First-principles data

Y₃Pd₄Zn₇ (C2/m, no. 12) by r2SCAN -> electrons per atom (filled shells, Y 4d) 2.3, band centre from the Fermi level (filled shells, Y 4d) -2.41 eV, electrons per atom (filled shells, Pd 4d) 9.5, band centre from the Fermi level (filled shells, Pd 4d) -3.38 eV, electrons per atom (filled shells, Zn 3d) 10, band centre from the Fermi level (filled shells, Zn 3d) -7.41 eV
CeZn₂ (Imma, no. 74) by r2SCAN -> electrons per atom (filled shells, Ce 5d) 2.9, band centre from the Fermi level (filled shells, Ce 5d) -1.80 eV, electrons per atom (filled shells, Ce 4f) 1.2, band centre from the Fermi level (filled shells, Ce 4f) -0.29 eV, electrons per atom (filled shells, Zn 3d) 9.9, band centre from the Fermi level (filled shells, Zn 3d) -7.21 eV
V5MnRu2 (I4/mmm) by r2SCAN -> electrons per atom (filled shells, V 3d) 3.9, band centre from the Fermi level (filled shells, V 3d) -2.20 eV, electrons per atom (filled shells, Mn 3d) 5.9, band centre from the Fermi level (filled shells, Mn 3d) -2.37 eV, electrons per atom (filled shells, Ru 4d) 7.3, band centre from the Fermi level (filled shells, Ru 4d) -3.47 eV
Ba₄GeP₄ (P4̄3n, no. 218) by r²SCAN+rVV10 -> electrons per atom (filled shells, Ba 5p) 6.0, band centre from the valence band top (filled shells, Ba 5p) -12.94 eV, electrons per atom (filled shells, Ge 4s) 1.3, band centre from the valence band top (filled shells, Ge 4s) -9.31 eV, electrons per atom (filled shells, Ge 4p) 2.6, electrons per atom (filled shells, P 3p) 4.6
Ca₄SeS₃ (P2/c, no. 13) by r2SCAN -> electrons per atom (filled shells, Se 4p) 5.4, band centre from the valence band top (filled shells, Se 4p) -1.28 eV, electrons per atom (filled shells, S 3p) 5.4, band centre from the valence band top (filled shells, S 3p) -1.57 eV
Sr₂Rh₂Zn₃ (C2/m, no. 12) by r2SCAN -> electrons per atom (filled shells, Rh 4d) 9.0, band centre from the Fermi level (filled shells, Rh 4d) -2.00 eV, electrons per atom (filled shells, Zn 3d) 10, band centre from the Fermi level (filled shells, Zn 3d) -7.23 eV
C₉H₁₀N₃O₉Sm (P1̄, no. 2) by r²SCAN+rVV10 -> electrons per atom (filled shells, N 2p) 3.3, band centre from the valence band top (filled shells, N 2p) -4.74 eV, electrons per atom (filled shells, H 1s) 0.5, band centre from the valence band top (filled shells, H 1s) -6.35 eV
BaAu₃Sb (Cmcm, no. 63) by r²SCAN+rVV10 -> electrons per atom (filled shells, Ba 5p) 6.0, band centre from the Fermi level (filled shells, Ba 5p) -13.67 eV, electrons per atom (filled shells, Au 5d) 9.8, band centre from the Fermi level (filled shells, Au 5d) -4.39 eV, electrons per atom (filled shells, Sb 5s) 1.8, band centre from the Fermi level (filled shells, Sb 5s) -9.43 eV
Cu6Au2Ga (C2/m) by r2SCAN -> electrons per atom (filled shells, Cu 3d) 9.8, band centre from the Fermi level (filled shells, Cu 3d) -2.96 eV, electrons per atom (filled shells, Au 5d) 9.7, band centre from the Fermi level (filled shells, Au 5d) -5.04 eV, electrons per atom (filled shells, Ga 4s) 1.4, band centre from the Fermi level (filled shells, Ga 4s) -7.09 eV
RbNTeO₃F₄ (P1̄, no. 2) by r2SCAN -> electrons per atom (filled shells, Rb 4p) 6.0, band centre from the valence band top (filled shells, Rb 4p) -8.23 eV, electrons per atom (filled shells, N 2p) 1.8, band centre from the valence band top (filled shells, N 2p) -7.52 eV, electrons per atom (filled shells, Te 5s) 1.6, band centre from the valence band top (filled shells, Te 5s) -8.38 eV
Fe₂Pd₆Ag (C2/m, no. 12) by r2SCAN -> electrons per atom (filled shells, Fe 3d) 6.4, band centre from the Fermi level (filled shells, Fe 3d) -3.73 eV, electrons per atom (filled shells, Pd 4d) 9.4, band centre from the Fermi level (filled shells, Pd 4d) -2.77 eV, electrons per atom (filled shells, Ag 4d) 9.8, band centre from the Fermi level (filled shells, Ag 4d) -4.43 eV
Ba₈Cu₃In₄N₅ (Immm, no. 71) by r²SCAN+rVV10 -> electrons per atom (filled shells, In 5p) 2.2, band centre from the Fermi level (filled shells, In 5p) -2.23 eV, electrons per atom (filled shells, N 2p) 4.6, band centre from the Fermi level (filled shells, N 2p) -2.43 eV
MnAlGe (Pnma, no. 62) by r2SCAN -> electrons per atom (filled shells, Ge 4p) 2.9, band centre from the Fermi level (filled shells, Ge 4p) -4.24 eV
La₃Mg₃PdAu₂ (P6̄2m, no. 189) by r2SCAN -> electrons per atom (filled shells, Au 5d) 9.5, band centre from the Fermi level (filled shells, Au 5d) -5.15 eV
C₂₀H₂₄BrNO₃ (P1, no. 1) by r²SCAN+rVV10 -> electrons per atom (filled shells, N 2p) 3.7, band centre from the valence band top (filled shells, N 2p) -3.56 eV, electrons per atom (filled shells, Br 4p) 5.0, band centre from the valence band top (filled shells, Br 4p) -2.24 eV
ThRuHg (Cmcm, no. 63) by r2SCAN -> electrons per atom (filled shells, Th 6d) 2.8, band centre from the Fermi level (filled shells, Th 6d) -2.51 eV, electrons per atom (filled shells, Th 5f) 0.7, band centre from the Fermi level (filled shells, Th 5f) -1.68 eV, electrons per atom (filled shells, Ru 4d) 7.4, band centre from the Fermi level (filled shells, Ru 4d) -2.17 eV